First-principles data

HISS predicts that the Nb6Mo5Ru(001) surface in No. 71 (6.8 Å film) (remark: doubtful: it includes the strain energy of another functional's geometry) has a surface energy of 3.4 J/m2. DFT (PBEsol) gives the CoAg2Cu3(10-10) surface in No. 164 (6.9 Å film) a surface energy of 1.4 J/m2. SevenNet-0 (machine-learned potential) predicts that the Sc3RhPd2Ga3(10-10) surface in No. 189 (19.0 Å film) has a surface energy of 1.3 J/m2. r2SCAN meta-GGA gives the Y4Al2O(100) surface in No. 139 (11.4 Å film) a surface energy of 1.2 J/m2. r2SCAN meta-GGA gives the CaPtZn2(11-20) surface in No. 160 (6.5 Å film) a surface energy of 1.0 J/m2. r2SCAN+SOC gives the ordered Cd0.5Zn0.5O(010) surface in No. 36 (19.0 Å film) (remark: doubtful: it includes the strain energy of another functional's geometry) a surface energy of 1.2 J/m2. r2SCAN+D3(BJ) predicts that the YZrAs(100) surface in No. 139 (4.0 Å film) has a surface energy of 1.7 J/m2. PET-OMat-S (machine-learned potential) gives the IrAg2CuAl4(11-20) surface in No. 156 (8.4 Å film) (remark: doubtful: the cells may differ in a second way, such as a distortion that only some of them made, so their differences needn't come from the stated change) a surface energy of 1.1 J/m2.